First-principles data

formula  space group  system  theory  remark  result
indium gallium antimonide (InGa6Sb7)  P1, #1  neutral Ga monovacancy (site 4 of 6), supercell of 28 atoms  HSE  -  theoretical largest gap near E_F 0.467 eV; theoretical occupied-unoccupied gap 0.000 eV
Hf6C5  R-3m  -  r²SCAN  -  D(E) averaged from about 0.4 eV below to about 0.4 eV above E_F 0.410 states/eV per atom
TaW2Mo8 intermetallic  C2/m, #12  (110) surface, 8.3 Å thin film  DFT-LDA  -  D(E) averaged from about 0.2 eV below to about 0.2 eV above E_F 0.931 states/eV per atom
V2Fe  P-3m1  -  PET-OMat-S (machine-learned potential)  -  E_f -0.16 eV atom⁻¹
Ruddlesden-Popper Sr3Fe2O6  -  -  HSE  not the ground state  highest spin magnetic moment among all atomic sites 4.000 μB
copper indium aluminum selenide (Cu2InAlSe4)  I-42m, #121  Cd incorporated on the In sublattice, on 1 of 4 sublattice sites  PET-OMat-S (machine-learned potential)  -  substitution energy E_sub 0.03 eV
Pb2SeTe  I4_1/amd, #141  -  HSE  -  E_f -0.52 eV atom⁻¹
Pd4Au7 intermetallic  P-1, #2  -  SevenNet-l3i5 (machine-learned potential)  without LO-TO splitting  highest-frequency Γ mode without LO–TO splitting 139 cm⁻¹
Nb3S4  P63/m  -  vdW-DF2  -  D(E) averaged from about 0.4 eV below to about 0.4 eV above E_F 0.455 states/eV per atom
silver thioarsenate  Pmn2_1, #31  Ge incorporated on the Ag sublattice (site 1 of 2), on 1 of 12 sublattice sites  HSE  -  theoretical largest gap near E_F 1.128 eV; theoretical occupied-unoccupied gap 0.000 eV
TiPd4Al3  R-3m  Ge substituting for Al (site 1 of 2), 1 in 12  r²SCAN  -  unit-cell edge length a 4.357 Å; c-axis length 21.46 Å; avg. dopant–NN distance (8 neighbors) 2.728 Å; relative change in volume per atom 0.701 %
Y8GeAs3Te4  R-3m, #166  -  GGA-PBEsol  -  D(E) averaged from about 0.4 eV below to about 0.4 eV above E_F 0.325 states/eV per atom
β-InSe  P63/mmc  Be substituting for Se, 1 in 16  r2SCAN+D3(BJ)  doubtful  net μ_spin per cell 0.222 μB; highest spin magnetic moment among all atomic sites 0.056 μB
lithium aluminum selenide (110)  I-42d, #122  10.3 Å thin film  LAK  -  electron affinity 3.07 eV
Ba5ZnIn2 intermetallic  -  (010) thin film, ~7 Å thick, indexed on the ordered crystal's axes, outermost Ba replaced by La  HSE  -  D(E) averaged from about 0.2 eV below to about 0.2 eV above E_F 0.885 states/eV per atom
cadmium zinc sulfide (Cd4ZnS5)  Cm, #8  -  MS-PBEl  -  theoretical largest gap near E_F 1.583 eV; theoretical occupied-unoccupied gap 1.583 eV